Computed values

DFT-r2SCAN predicts that La2RhCuAu (space group P21/m) has an elastic tensor component C11 of 69.1 GPa, an elastic tensor component C12 of 63.5 GPa, an elastic tensor component C13 of 60.8 GPa, an elastic tensor component C22 of 106 GPa, an elastic tensor component C23 of 56.4 GPa and an elastic tensor component C33 of 81.4 GPa.
r²SCAN+rVV10 gives C4H4CuN4O6 (space group Pmna) a largest sphere-integrated spin magnetisation of 0.64 μ_B and an energy by which the best altermagnetic configuration is favored over the best non-altermagnetic one of -2.5 meV per magnetic atom.